DFT results

Compound  Symmetry  Case  Method  Remark  Result
amorphous Ga-Zn oxide (Ga:Zn = 1:1)  -  O atom (bonded to 2 Ga and 1 Zn; 3.59 Å from the defect) at an O vacancy holding one H (charge +1; as H on metal; the missing O was bonded to 1 Ga and 2 Zn; nearest metals Zn at 1.6 Å, Zn at 1.9 Å, Ga at 2.8 Å, Ga at 3.2 Å and Ga at 3.4 Å)  LAK on r2SCAN geometries  such values missed their lab check; a learned potential made the glass; includes a lasting rearrangement of the glass  ¹⁷O quadrupole coupling constant (C_Q) 5.26 MHz
a-InGaZnO (In:Ga:Zn = 1:3:6)  -  O atom (bonded to 2 Ga and 1 Zn; 3.42 Å from the defect) at an O vacancy with one H 3.7 Å away (charge -1; as H on metal; the missing O was bonded to 1 Ga and 3 Zn; the metals nearest to the vacant site are Ga at 1.3 Å, Ga at 1.7 Å, Zn at 2.3 Å, Zn at 3.3 Å and Zn at 3.4 Å)  DFT-r2SCAN  such values missed their lab check; a learned potential made the glass; metals trap two of the electrons, and in HSE06 such forms are almost never as stable as charge +1  ¹⁷O quadrupole coupling constant (C_Q) 5.78 MHz; electric field gradient asymmetry parameter 0.62
a-InGaZnO (In:Ga:Zn = 2:1:2)  -  Zn atom (bonded to 3 O; to 4 O without the defect; 2.34 Å from the defect) at an O vacancy holding two H (charge +2; as one H on metal and a hydroxyl; the missing O was bonded to 2 In and 1 Zn; nearest metals In at 1.8 Å, Zn at 2.5 Å, Zn at 2.7 Å, In at 2.8 Å and Zn at 3.2 Å)  DFT-r2SCAN  not checked against measurements; a learned potential made the glass; the structure isn't a minimum in HSE06; includes a lasting rearrangement of the glass; without the cell's charged background, about 0.2 eV higher per unit of positive charge; with the core hole its sign may differ  initial-state Zn 1s core-level binding energy shift relative to the Zn average in the defect-free film 0.50 eV; initial-state Zn 1s core-level binding energy shift relative to the same atom in the defect-free structure 0.57 eV
amorphous GeSe2 network  -  one CO molecule  rev-vdW-DF2 on r2SCAN+rVV10 geometries  not checked against measurements; a learned potential made the glass; in some cells a lower path may be missing, or counted from a lower form of the glass, or one of the path's saddles is unconfirmed, so the barrier may be too low, or what the saddle joins is unconfirmed, or the top is approximate, as no saddle converged  activation energy for diffusion, from the most stable site to the top of the easiest path through the glass (median of 5 cells) 0.79 eV
reaction TiCpCl2* → TiCpCl* + Cl* on Si/Ti-terminated Ti5Si3(0001)  -  -  r2SCAN+rVV10//rev-vdW-DF2  the same calculation in rev-vdW-DF2 missed its lab check; run without spin, with rev-vdW-DF2's change with spin added; the program warned about an electronic state; an adsorbate's ring lies on the surface, and has nearly left its metal  activation barrier relative to the adsorbed reactant 0.35 eV
SiH3 adsorbed on Ni/Si-terminated NiSi(111) precovered with 1.3 iPr-amd per nm²  -  1.54 nm² cell, iPr-amd: N,N'-diisopropylacetamidinate  rev-vdW-DF2  this method missed its lab check on clean surfaces; the clean surface's cell may differ in width  change in adsorption energy relative to the clean surface (positive = weaker binding) 0.12 eV
supported W_4 cluster on bare m-WO3(001)  -  not reacted with the substrate  rev-vdW-DF2  the same calculation in r2SCAN+rVV10 missed its lab check; may include a change of the surface itself; an atom lies within the surface; rests on an intact structure that is metastable against reacting with the surface  energy difference between heaped or upright and flat-lying structures (former minus latter) 0.30 eV
IrSi  Pnma  dissolved Ru, rich limits set by the pure elements or spontaneous vacancies, ignoring other compounds  optB86b-vdW on r2SCAN geometries  not checked against measurements  Ir-rich equilibrium activation enthalpy of interstitial diffusion, with its most stable site as the zero of energy 3.68 eV; Si-rich equilibrium activation enthalpy of interstitial diffusion, with its most stable site as the zero of energy 4.97 eV
an O vacancy near the interface of HfO2 on GaN(0001)  -  4.7 Å into the amorphous HfO2 from interface 2, the N face, (000-1), of GaN against HfO2, at a site bonded to 3 Hf  DFT-r2SCAN  one site in one model; one charge is only metastable; the glass itself may hold the carrier; the same calculation in HSE06 missed its lab check  +1/0 trap level above the GaN valence band edge 2.67 eV
Lu2Au2In  P4/mbm  -  RPBE + Boltzmann transport  the same calculation in r2SCAN missed its lab check; the phonons aren't converged; the lattice has imaginary phonons at 295 K in one or more functionals  electron mean free path in the a direction at 295 K, as the ρλ product over the electron-phonon resistivity 4.36 nm; c-axis electron mean free path at 295 K, ρλ/ρph 3.98 nm; current-weighted electron mean free path along the a axis at 295 K 5.15 nm; λe along c (current-weighted, T = 295 K) 4.35 nm
hydroxylated (-111) surface of monoclinic HfO2 with 2.3 terminal and 2.3 bridging OH groups per nm²  -  N atom (bonded to H, and to O and 2 Hf of the surface) of intact adsorbed NH, surface concentration Γ = 0.76 nm⁻²  r2SCAN ΔSCF on r2SCAN+rVV10 geometries  its lab check passed, but had no case like this  EB(N 1s) (adsorbate-free surface E_vac = 0, calibrated to one experimental line) 404.44 eV
bare Si(001)-2×1  -  band of the Si-Cl stretch of Cl bonded to Si (one mode per cell) at the reacting site after the step SiH3Cl(g) → SiH2Cl* + H* (at the two atoms of one dimer (bare Si and bare Ge)), slab model with a cell area of 2.4 nm²  DFT-PBEsol  not checked against measurements; the product may have lower forms  out-of-plane IR intensity per cell 5.0 km/mol